{"formula": "amorphous InGaZnO4 (cooled at 3 K/ps)", "case": "H atom (of a hydroxyl; nearest O at 0.971 and 2.08 Å; its O has Ga at 1.92 Å (which has 5 O), In at 2.18 Å (5 O)) at interstitial H (charge -1; as a hydroxyl; nearest metals Ga at 2.4 Å, In at 2.7 Å, Ga at 2.7 Å, In at 2.9 Å and Ga at 3.2 Å)", "xc": "HSE06 on r2SCAN geometries", "remark": "such values missed their lab check, which had only other elements; a learned potential made the glass; it may ionize in a larger cell; metals trap two of the electrons, and in HSE06 such forms are almost never as stable as charge +1", "quadrupole coupling C_Q of ²H [MHz]": 0.278, "field-gradient asymmetry η": 0.09}
{"formula": "amorphous In-Ga-Zn-O (In:Ga:Zn = 3:2:1)", "case": "O atom (bonded to 3 In; 3.19 Å from the defect) at an O vacancy (charge 0; the missing O was bonded to 2 In, 1 Ga and 1 Zn; nearest metals Zn at 1.7 Å, Ga at 1.7 Å, In at 2.6 Å, In at 3.0 Å and In at 3.7 Å)", "xc": "LAK on r2SCAN geometries", "remark": "such values missed their lab check; a learned potential made the glass", "quadrupole coupling C_Q of ¹⁷O [MHz]": 4.92}
{"formula": "2H-AlN", "case": "Al-site Ge, charge +1, no free-carrier scattering, 1e20 defects/cm³", "xc": "PBEsol (partly with r2SCAN force constants) + T-matrix and Boltzmann transport", "remark": "the same calculation in r2SCAN missed its lab check on dopants that give free carriers; the defect's scattering is probably a little low", "lattice thermal conductivity at 300 K (perpendicular to c) [W/(m K)]": 175, "lattice thermal conductivity at 300 K (along c) [W/(m K)]": 170}
{"formula": "bare Cu(111)", "case": "reaction HfCp(NMe2)3 → Hf(NMe2)3* + C5H5* (HfCp(NMe2)3 = (cyclopentadienyl)tris(dimethylamido)hafnium), 0.88 nm² cell", "xc": "r2SCAN+rVV10", "remark": "this method missed its lab check on barriers; a lower path may exist; crowded by its periodic images", "activation barrier (from the adsorbed state) [eV]": 1.13, "transition-state energy (relative to the separated reactants) [eV]": -0.23}
{"formula": "gas-phase dissociative ionization e⁻ + GeCl2(PMe3) → GeCl(PMe3) + Cl⁺ + 2 e⁻", "xc": "PBE0-D3(BJ)//ωB97X-D3(BJ)", "remark": "not checked against measurements", "thermochemical threshold energy at 0 K [eV]": 16.93}
{"formula": "isolated neutral Zr–Pd atom pair", "case": "lowest electronic state found, relative to the separate atoms", "xc": "scalar-relativistic Hartree-Fock", "remark": "not checked against measurements", "interaction energy (1.3 Å apart) [eV]": 46.16, "interaction energy (1.4 Å apart) [eV]": 28.77, "interaction energy (1.5 Å apart) [eV]": 17.75, "interaction energy (1.6 Å apart) [eV]": 10.84, "interaction energy (1.8 Å apart) [eV]": 3.840, "interaction energy (2 Å apart) [eV]": 1.193}
{"formula": "cubic diamond (C)", "case": "substitutional Sn", "xc": "r²SCAN", "remark": "this charge state isn't settled", "distance from the Sn atom to its nearest neighbour, C (charge +1) [Å]": 1.87, "displacement of the Sn atom from the lattice site (charge +1) [Å]": 0.01}
{"formula": "wurtzite GaN", "sg": "P63mc", "case": "Ga-site Co, charge -1, 3 unpaired electrons, no free-carrier scattering, 1e20 defects/cm³", "xc": "PBEsol (partly with r2SCAN force constants) + T-matrix and Boltzmann transport", "remark": "the same calculation in r2SCAN missed its lab check on dopants that give free carriers; the defect's scattering is probably a little low; leaves out scattering by the defect's spin or reorientation", "mean phonon-defect scattering rate (1 THz) [ns⁻¹]": 0.030, "mean phonon-defect scattering rate (1.5 THz) [ns⁻¹]": 0.15, "mean phonon-defect scattering rate (2 THz) [ns⁻¹]": 0.48, "mean phonon-defect scattering rate (3 THz) [ns⁻¹]": 2.7, "mean phonon-defect scattering rate (4 THz) [ns⁻¹]": 15, "mean phonon-defect scattering rate (6 THz) [ns⁻¹]": 29}